Computed values

Sn3Ge (I-42d, no. 122); r2SCAN; heat of formation: 0.0 eV per atom
CsCdAl3Sn2Ge6Te4 (R-3m, no. 166); HSE06; computed E_gap: 0.9 eV
CaY3CuAu3Si4 (P63/mmc, no. 194), (0001) slab; PBEsol; surface energy: 1.5 J m⁻²
KInTe2 (I4/mcm, no. 140); HSE06; heat of formation: -0.8 eV per atom
CoCuAl2 (Fm-3m), (111) surface; r2SCAN; surface energy: 1.8 J m⁻²
Ba4MgTeO8 (Cmmm), (100) surface; band alignment in G0W0 (on r²SCAN's bands); IP (G0W0, most stable surface): 4.59 eV; electron affinity from one-shot GW: 0.02 eV
Ti9Be4C9 (R-3m, no. 166), (10-14) slab; r2SCAN; work function Φ: 3.2 eV
LiAuSc6I12 (R-3, no. 148), (11-20) slab; r²SCAN+rVV10; E_ads of CO (this calculation's functional): -0.79 eV; CO bond length after adsorption: 1.127 angstrom
Pr3Cu4Sn4 (Immm, no. 71), (011) slab; r2SCAN; work function Φ: 3.7 eV
Ca3HgMo4O16 (P-4, no. 81), H_i; the study of a defect in HSE06 (with r²SCAN+rVV10's lattice and size correction); interstitial H donor level below the CBM (HSE06): 0.31 eV; HSE06 energy separation between the deepest defect level and the nearest band edge: 0.31 eV; H⁺ interstitial formation energy at the valence band edge with respect to gas-phase H2 (HSE06 hybrid functional): -2.10 eV
Ba4HfTi3O12 (I4mm); r²SCAN+rVV10; volumetric mass density: 6.71 g/cm^3; ΔE vs. competing phases: 6 meV/atom; E_coh: 6.77 eV per atom
SiB6CP6 (R3m, no. 160); r²SCAN+rVV10; heat of formation: -0.4 eV per atom
Si2N2Te (Cmc21); a search for surface states (r²SCAN); computed total extent of surface states into the band gap: 0.26 eV; computed energy by which filled surface states extend into the bandgap: 0.00 eV; computed band gap narrowing due to unoccupied surface states: 0.26 eV
Nb3Cu2Sn2 (P4/mmm, no. 123); r2SCAN; heat of formation: 0.1 eV per atom
RbGa3Te4 (Pbam, no. 55); r²SCAN+rVV10; net magnetic moment μ: 0.0 μ_B/atom
Mg3Co2Ge (Fd-3m, no. 227); r2SCAN; heat of formation: -0.1 eV per atom
Ba2Mg2Zn2B3As4N3 (P321, no. 150); r2SCAN; bulk modulus K: 50 GPa
Sb3O4F7 (P21/m, no. 11); r²SCAN+rVV10; volume per atom: 14 Å^3/atom
lanthanum titanium oxynitride (I212121, no. 24); r2SCAN; volumetric mass density: 6.29 g/cm^3; ΔE vs. competing phases: -4 meV/atom; E_coh: 6.81 eV per atom
Li3Cd2Zn2NbS8 (P-4), (111) surface; r2SCAN; surface energy: 0.5 J m⁻²
scheelite hafnium germanate, Ag_i; r²SCAN, against HSE06's band edges; EC − ED: 1.72 eV; acceptor ionization energy: 4.49 eV; energy separation between the deepest defect level and the nearest band edge: 1.78 eV
Bi2TeO6 (P212121, no. 19), (012) slab; r2SCAN (remark: perhaps lowered by a distortion); surface energy: 0.5 J m⁻²
K2ZnO2 (Ibam, no. 72), (100) slab; r²SCAN+rVV10; surface energy: 0.7 J m⁻²
RbNa2Al4Ti6N13 (P3m1); r²SCAN+rVV10; heat of formation: -1.5 eV per atom